## InGaZnO4 quenched into the amorphous state at 270 K ps⁻¹, O atom (bonded to 2 In and 1 Ga; 3.93 Å from the defect) at interstitial H (charge -1; as H on metal; nearest metals Zn at 1.7 Å, In at 1.9 Å, Zn at 2.6 Å, Ga at 2.8 Å and Ga at 3.0 Å)
HSE06 on r2SCAN geometries results
remark: such values missed their lab check; a learned potential made the glass; usually not the lowest form at this charge
¹⁷O quadrupole coupling C_Q (eQV_zz/h): 5.90 MHz